DFT results

Formula, System, Theory, N↑ − N↓ in the atom's Voronoi cell [electrons]
Si, "substitutional N adjacent to an interstitial O atom, charge 0, spin 1/2, about C1 symmetry, nucleus: Si with 4 Si at 2.35 to 2.36 Å, 5.81 Å from the atom with the most spin", r2SCAN on HSE06 geometries, 0.018